Simulation summary

compound  space group  system  theory  remark  result
c-BN  -  interstitial Pd atom (Pd_i)  r2SCAN with HSE06 band edges  a lower state may be missing; not converged with the cell's size; less sure for a partly filled d or f shell; an unsure finite-size correction; the host's gap may be too narrow  transition level ε(+2/0) measured from the VBM 2.46 eV; transition level ε(+2/0) measured down from the CBM 3.33 eV
gaseous PMe  -  name: methylphosphorus  G0W0@ωB97X-D3(BJ)//ωB97X-D3(BJ)  not checked against measurements  electron binding energy of occupied level 1, numbered downward from the highest with degenerate levels taken together 9.2 eV; electron binding energy of occupied level 2, numbered downward from the highest with degenerate levels taken together 11.0 eV; electron binding energy of occupied level 3, numbered downward from the highest with degenerate levels taken together 11.8 eV; electron binding energy of occupied level 4, numbered downward from the highest with degenerate levels taken together 14.7 eV; electron binding energy of occupied level 5, numbered downward from the highest with degenerate levels taken together 15.1 eV; electron binding energy of occupied level 6, numbered downward from the highest with degenerate levels taken together 16.8 eV
alpha-GaN  -  Li-Mg pair (LiGa–MgGa), μ_tot(q = -2) = 1 μB, μ_tot(q = -3) = 0 μB  HISS  the pair isn't bound at some charges; such values missed their lab check  emission FWHM at 0 K for electron capture in charge state -2 0.50 eV; full width at half maximum of the emission band at 0 K for hole capture at charge -3 0.47 eV
unsupported (011) thin film of polar orthorhombic HfO2 (space group Pmn21) with a thickness of 5 metal-atom layers  -  indexed on a 3.4 × 5.1 × 3.8 Å cell, at -1.5% biaxial strain, bare, faces named by its polarization as cut  LDA on r2SCAN+rVV10 geometries  not checked against measurements  energy of the corresponding bulk at the same strain with respect to unstrained monoclinic (P21/c) bulk 99.3 meV per cation
Si dangling bond back-bonded to three O atoms near the Si(001)/SiO2 interface, model 3  -  3.6 Å into the amorphous SiO2 from interface 2, total charge 0, reaction: Si-H + NH3 → Si-NH2 + H2  RPBE  one path at one site in one model; the reactants have a lower arrangement; the products have a lower arrangement; not checked against measurements  energy difference between final and initial states, E_f − Ei -0.32 eV
a-InGaZnO (In:Ga:Zn = 2:1:3)  -  In atom (bonded to 5 O at 2.10 to 2.28 Å), non-defective cell, melt-quench realization 7  LAK on r2SCAN geometries  such values missed their lab check, which had only other elements; a learned potential made the glass  indium-115 quadrupolar coupling C_Q 176 MHz
C_i near the a-HfO2/a-InGaZn4O7 interface  -  1.1 Å into the amorphous InGaZn4O7 from interface 2, bonded to 3 O at charge +4, bonded to 1 In + 2 O at charge 0, Fermi level at the VBM of amorphous InGaZn4O7, against graphite  HISS  one site in one model; includes a wider rearrangement of the stack; the defect moves or rebonds away from this site; not converged with the cell's size; not checked against measurements  E^f (q = +1) 0.58 eV; E^f (q = 0) 3.33 eV
alpha-CaF2  -  Ba on the Ca site (BaCa)  r2SCAN with HSE06 band edges  the host's gap may be too narrow  transition level ε(0/−1) measured from the VBM 9.31 eV; transition level ε(0/−1) measured down from the CBM 0.14 eV
4H-SiC(0001) with each top Si singly capped by H, 6.1 H per nm² of which are replaced by I  -  reaction H(surface) + 1/2 I2(g) → I(surface) + 1/2 H2(g), cell area 0.98 nm²  rev-vdW-DF2//r2SCAN+rVV10  r2SCAN+rVV10 missed its lab check on metals; on the hexagonally stacked one of this polytype's two terraces  mean energy of reaction for building up this coverage from zero -0.44 eV
magnesium-doped AlSb (F-43m) with a dopant concentration of 5.4×10²⁰ atoms/cm³ (3.12% of the aluminum replaced)  -  periodically arranged neutral impurities, cell dimensions from r2SCAN+rVV10 for the undoped crystal, no spin-orbit interaction  LAK on r2SCAN geometries  the same calculation in HSE06 missed its lab check  calculated bandgap shift upon doping, measured between the host-like band edges -0.027 eV
Al3InAs4  P-43m  interstitial B atom (B_i), ordered phase of the alloy, optimal growth conditions for incorporation, B chemical potential -0.11 eV relative to its elemental reference  r2SCAN with HSE06 band edges  a lower state may be missing; not checked against measurements  formation energy at the VBM for charge state +3 2.62 eV; formation energy at the VBM for charge state +2 2.80 eV; formation energy at the VBM for charge state +1 2.80 eV; formation energy at the VBM for charge state 0 4.23 eV; formation energy at the VBM for charge state -1 5.75 eV; formation energy at the VBM for charge state -2 8.12 eV
pristine (001) facet of C54-type TiSi2  -  C atom (bonded to H, 2 C and Ru; one of 3 alike) of intact adsorbed RuCp2, areal coverage of 0.64 per square nanometer  RPBE ΔSCF on r2SCAN+rVV10 geometries  not checked against measurements; the thin slab distorts; the surface is metastable, as it has a lower form; partly dissociated, with a bond stretched by over 18%; a bond of the surface opens  vacuum-referenced C 1s binding-energy shift (work function of the adsorbate-free surface added) vs. C bonded to H, 2 C and Ru in gas-phase bis(cyclopentadienyl)ruthenium -2.17 eV
Pt substituted at the Ta position in non-crystalline Ta50C25N25  -  site-averaged  PBEsol on r2SCAN geometries  not checked against measurements; a learned potential made the glass  ΔE_sub, reference: bulk Pt, bulk Ta 1.77 eV
β-Si3N4(0001) with 6.0 Si-H and 6.0 NH per nm²  -  etch step (*N)2(*NH)SiH + HF(g) + NH3(g) → (*N)2(*NH)SiF + H2(g) + NH3(g) (HF replacing H, with NH3 as the proton's relay), in-plane cell area of 1.50 nm²  HSE06-D3(BJ)//r2SCAN+rVV10  not checked against measurements  pre-reaction coadsorption energy of the two molecules (negative values indicate binding) -1.11 eV; energy of reaction for infinitely separated reactants and products -1.42 eV; reaction energy before product desorption (relative to isolated reactants) -1.80 eV; product desorption energy (total for both gas molecules) 0.39 eV
Al3Ru2  I4/mmm  K on the Al site (KAl), lowest-energy inequivalent site, rich limits bounded by the elemental phases or spontaneous vacancy formation, competing compounds not considered  optB86b-vdW on r2SCAN geometries  not checked against measurements  defect formation energy of dissolved K, Ru-rich chemical potentials, bulk K reference 5.09 eV; defect formation energy of dissolved K, Al-rich chemical potentials, bulk K reference 6.21 eV
elementary step cyclo[C(CH2CH3)CH2CH2CH2CH]_ads → cyclo[C(CH2CH3)CH2CH2CHCH]_ads + H_ads at the Al-terminated NiAl(100) surface  -  -  harmonic transition-state theory on RPBE//rev-vdW-DF2  -  log10 kf(200 °C) in s⁻¹ 4.6; log10 kf(300 °C) in s⁻¹ 6.1; log10 kf(400 °C) in s⁻¹ 7.2; log10(k_rev/s⁻¹) at 300 °C, per site at unit coverages 3.8; log10 of the reactive sticking coefficient at 300 °C -8.4
Pca2_1 Hf0.5Zr0.5O2(111) ferroelectric capacitor with Pt(111) electrodes under short-circuit boundary conditions  -  6 cation planes thick, ordered alloy, fcc Pt strained to fit the film, abrupt single-domain model, polarization counted from cubic fluorite, with 1/2 O added for each outermost cation at its top interface, at the bottom electrode  r2SCAN+rVV10  this method missed its lab check; an electrode reconstructed; includes any change in the interface's bonding  ferroelectric modulation of the electron barrier height (polarisation away from minus towards the electrode) 0.23 eV; effective screening length 0.030 Å
Pd2Si  P-62m  Ni migration by the vacancy mechanism, on Pd's site, paired with a vacancy of Pd  PBEsol on r2SCAN geometries  not checked against measurements; activation energies built on it missed their lab check  migration energy along [001] 1.37 eV; upper bound on the 3D migration barrier 1.57 eV; highest transition-state energy among the impurity hops, referenced to the ground-state impurity–vacancy complex 1.12 eV
AlN(0001) slab with three F adatoms per four first-layer Al atoms  -  surface Al atom (bonded to 3 N; 2.0 Å below the adsorbate-free surface's top heavy atom) beside intact adsorbed MoO2Cl2, areal coverage of 1.00 per square nanometer  r2SCAN+rVV10  the slab has an unscreened polarization field; a bond of the surface opens  shortest Al–N bond 1.82 Å; Al-N bond length (max) 1.83 Å
diamond cubic Si  Fd-3m  Au on Si's site next to Ge on Si's site, charge 0, spin 3/2, about C3v symmetry, nucleus: Si with 3 Si at 2.34 Å and 1 Au at 2.42 Å, 2.42 Å from the atom with the most spin, mean of 3 alike  DFT-HSE06  the ground state is unsure; the isotropic part lacks core polarization  isotropic hyperfine interaction with the ²⁹Si nucleus -34.2 MHz; anisotropic part b of the silicon-29 hyperfine interaction (where A∥ = a + 2b) -11.5 MHz
N2H4* on PhEt-covered Mo(321) (1.2 PhEt nm⁻²)  -  1.67 nm² cell, PhEt: ethylbenzene  RPBE//rev-vdW-DF2  the same calculation in rev-vdW-DF2 missed its lab check on clean surfaces  ΔE_ads (negative for stable adsorption) -0.81 eV
cubic GaP  -  Ru on the Ga site (RuGa), charge state +1  DFT-r2SCAN  such values missed their lab check, which had only other elements; one k-point can split like atoms by about 0.3 eV  P 2p core-electron binding energy shift ΔCEBE referenced to defect-free bulk (initial-state model, mean of 4 atoms at a distance of 2.3 Å from the defect centre) 0.68 eV; Ga 2p core-electron binding energy shift ΔCEBE referenced to defect-free bulk (initial-state model, mean of 3 atoms at a distance of 3.8 Å from the defect centre) 0.29 eV; Ga 2p core-electron binding energy shift ΔCEBE referenced to defect-free bulk (initial-state model, mean of 8 atoms at a distance of 3.9 Å from the defect centre) 0.28 eV
reaction AlH3(N(CH3)3)* → AlH3* + N(CH3)3* on Al-terminated RuAl(100) precovered with 2.5 Me-amd per nm²  -  1.61 nm² cell, Me-amd: N,N'-dimethylacetamidinate  harmonic transition-state theory on rev-vdW-DF2  this method missed its lab check on clean surfaces' barriers; any barrier to entering the layer is left out; only an estimate, as no saddle converged; may be too fast, as any rise to the separated fragments isn't counted  log10 of the reactive sticking coefficient at 300 °C, neglecting site blocking by the layer 0.0
solid Dy(C9H19O4Si2)3(py) (C9H19O4Si2 has SMILES C[Si](C)(C)OC(=O)C=C([O-])O[Si](C)(C)C)  -  molecular crystal in the C2/c structure, primitive cell of 4 formula units  PBE0-D4//rev-vdW-DF2  the same calculation in rev-vdW-DF2 missed its lab check on differences between like compounds; the crystal wasn't fully relaxed  electronic energy change on sublimation (no vibrational terms) 192.9 kJ/mol; Δ_subH at 298 K (approximated by static Δ_subE − 2RT) 187.9 kJ/mol; D4 London dispersion contribution to the sublimation energy (no vibrations) 212.7 kJ/mol
non-crystalline In-Zn oxide of metal composition In:Zn = 1:5  -  O atom (bonded to 4 Zn; 3.89 Å from the defect) at an O vacancy (charge 0; the missing O was bonded to 2 In and 2 Zn; nearest metals Zn at 1.7 Å, In at 1.9 Å, In at 2.3 Å, Zn at 2.3 Å and Zn at 2.9 Å)  DFT-r2SCAN  such values missed their lab check; a learned potential made the glass; it may ionize in a larger cell  ¹⁷O quadrupolar coupling constant C_Q -2.04 MHz; quadrupole asymmetry parameter η 0.77
bare In0.5Ga0.5As(110)  -  etch step *GaCl + HCl(g) → *GaCl-Cl + H (on 1 As), where Cl is shared with In (HCl splitting its H-Cl bond; once the site has reacted with 1 HCl), 1.46 nm² cell  r2SCAN+rVV10  not checked against measurements; the alloy is an ordered stand-in  adsorption energy of the pre-reaction complex (negative if exothermic) -0.81 eV; energy of the product state with respect to the non-interacting reactants -0.41 eV
an adlayer of NH2 on Al/Cu-terminated η2-CuAl(001) (axes b < c < a)  -  1.23 nm² cell  optB88-vdW//rev-vdW-DF2  not checked against measurements; at best metastable in rev-vdW-DF2; may be far too high, as forms that rebuild the surface were set aside  average formation energy per adsorbate at a coverage of 12.2 nm⁻², relative to gas-phase NH3 and H2 -0.55 eV
O vacancy with added 2 F near the interface of amorphous Al2O3 on SnO(001)  -  z = 2.7 Å into SnO, with z = 0 at interface 1  r2SCAN+rVV10  one site in one model; shallow levels aren't counted; its depth differs with its charge  thermodynamically stable charge state for all Fermi levels in the SnO gap 0.00 e
gaseous Ti(vinyl)4  -  name: tetravinyltitanium  G0W0@ωB97X-D3(BJ)//ωB97X-D3(BJ)  not checked against measurements  electron binding energy of occupied level 7, numbered downward from the highest with degenerate levels taken together 13.9 eV; electron binding energy of occupied level 8, numbered downward from the highest with degenerate levels taken together 15.1 eV; electron binding energy of occupied level 9, numbered downward from the highest with degenerate levels taken together 15.6 eV; electron binding energy of occupied level 10, numbered downward from the highest with degenerate levels taken together 18.4 eV; electron binding energy of occupied level 11, numbered downward from the highest with degenerate levels taken together 18.6 eV; electron binding energy of occupied level 12, numbered downward from the highest with degenerate levels taken together 23.7 eV
amorphous SiO2 with 4.1 OH per nm²  -  band of the O-H stretch of weakly hydrogen-bonded OH bonded to Si (one mode per cell) at the reacting site before the step O-H* + O-Ru(EtCp)* → (O)2Ru* + EtCpH (earlier: Ru(EtCp)(dmpd) binds at O-H and loses dmpd as Hdmpd; dmpd = 2,4-dimethylpentadienyl), 1.5 nm² cell  DFT-PBEsol  one small patch, and a learned potential made the glass  average length of the stretching bonds 0.979 Å
the gas-phase dissociation Hf(SiCl3)(NMe2)3⁺ (rearranged) → Hf(SiCl3)(NMe2)2 + NMe2⁺ (rearranged)  -  -  ωB97M-V//ωB97X-D3(BJ)  not checked against measurements  energy of dissociation at 0 K 2.89 eV
Si-Si scission by HF2⁻(aq) (Si model cluster: Si(OH)3-SiF3)  -  with 3 extra explicit water molecules and 1 M etchant, via an associative route  ωB97M-V/SMD//B3LYP-D4  this method missed its lab check  Eel(product complex) − Eel(separated reactants) -183.1 kJ/mol